Calculated properties

Fe_3 on graphene, most stable isomer lying flat on the surface
functional: r2SCAN+rVV10
smallest Fe-Fe separation within the cluster: 2.24 angstrom
nearest-neighbour distance to surface C: 2.05 angstrom
net Bader charge of the cluster: 1.14 e
net spin magnetisation of the cluster by Hirshfeld partitioning: 9.0 μB
adhesion energy of the cluster to the support, without cluster relaxation energy (positive = attractive): 1.22 eV